According to hybrid DFT (HSE06), a pair made of Cl on the O site and Si on the Al site in sapphire (alumina) (charge -1, spin 1/2, about C1 symmetry, nucleus: Cl with 3 Al at 2.13 to 2.22 Å, part of the defect, 2.71 Å from the atom with the most spin) (remark: the sign means little, as η is near 1) has a ³⁵Cl nuclear quadrupole coupling constant e²qQ/h of 16.2 MHz and a η_Q of 0.96.
At the DFT (r2SCAN) level, an O atom (of a hydroxyl; neighbours Ga at 1.93 Å (which has 4 O), Zn at 2.18 Å (3 O), Ga at 2.23 Å (5 O); H at 1.008 Å; 1.01 Å from the defect) at interstitial H (charge -1; as a hydroxyl; nearest metals Ga at 2.4 Å, Ga at 2.6 Å, Zn at 2.6 Å, Ga at 2.7 Å and Zn at 2.9 Å) in amorphous gallium zinc oxide with an atomic Ga:Zn ratio of 5:1 (remark: such values missed their lab check; a learned potential made the glass; metals trap two of the electrons; includes a lasting rearrangement of the glass) shows an electric quadrupole coupling constant C_Q of the O-17 nucleus of -3.81 MHz and an asymmetry parameter η of the electric field gradient tensor of 0.40.
According to DFT (PBEsol), the solute Pb on the (110) surface of Mo (molybdenum) [Im-3m, #229] (unreconstructed vicinal (5 4 -1) surface, steps along [1-11], terrace width 11.5 Å, one Pb per 8.1 Å of step length, Pb adatom attached to the step) has a height relative to the unrelaxed step edge of 0.18 Å, a lateral offset from the unrelaxed step edge toward the lower terrace of 2.63 Å and a shortest Pb-Mo interatomic distance of 2.90 Å.
At the r2SCAN on r2SCAN+rVV10 geometries level, a surface Ir atom (bonded to 9 Ir, and to Si of the adsorbate; 0.1 Å above the adsorbate-free surface's top heavy atom) beside intact adsorbed SiBr4 on bare Ir(111) (coverage 0.98 per nm²) (remark: at best metastable, as a reacted form is lower) shows an Ir Bader charge (ground state) of -0.35 e and an Ir Bader charge (core-hole state, incl. hole charge) of -0.49 e.